With DFT (LDA), we obtain for cubic Cs2 H6 K1 Rh1 (space group Fm-3m, cubic) a ν_VRH of 0.279, a polycrystalline longitudinal sound velocity of 3.285 km s⁻¹, a polycrystalline shear wave velocity of 1.818 km s⁻¹ and a θ_D from elastic constants of 240.1 K.